Compound & Method & Remark & log10 of the desorption rate constant in s⁻¹ at 200 °C & log10 of the desorption rate constant in s⁻¹ at 300 °C & log10 of the desorption rate constant in s⁻¹ at 400 °C \\
\hline
CH3F adsorbed on Al/Cu-terminated η2-CuAl(001) (axes b < c < a) & detailed balance with unit sticking on optB88-vdW//rev-vdW-DF2 & the same calculation in rev-vdW-DF2 missed its lab check on binding energies & 11.0 & 11.6 & 12.0 \\
AlCpI2 adsorbed on Al-terminated D023-ZrAl3(110) & detailed balance with unit sticking on rev-vdW-DF2 & this method missed its lab check on binding energies; some starts fell apart, so it may be short-lived & -8.1 & -3.6 & -0.5 \\